DFT results

r2SCAN predicts that the Pt-Sn compound Pt2Sn [Pnma, No. 62] has a lightness (L*) of 77, a redness (a*) of 1, a CIELAB b* of 1 and a colour coordinate C* (CIELAB) of 2.

r2SCAN predicts that Sc6MnNi5 [Pmma] has a d_NN(Sc–Ni) of 2.62 Å and a d_NN(Sc–Mn) of 2.81 Å.

r2SCAN+rVV10 gives C6H28As4N2O20Zn4 [P-1] an in-plane conduction-band effective mass of 0.47 m_e, an electron DOS effective mass of 0.82 m_e, an effective density of states at the conduction band edge at 300 K of 1.9e+19 per cm³, an E_CB2 − E_CB1 of 1.52 eV, an effective mass of a hole (m*_h) of 14 m_e and an in-plane hole effective mass of 9.5 m_e.

r2SCAN+U gives sarcopside Fe3(PO4)2 a ratio of bulk modulus to shear modulus of 2.27, a longitudinal acoustic velocity of 6.31 km/s, a speed of sound (transverse waves) of 3.32 km/s, an average sound speed v_avg of 3.72 km/s, a θ_D of 487 K and a minimum phonon thermal conductivity of 1.4 W/(m·K).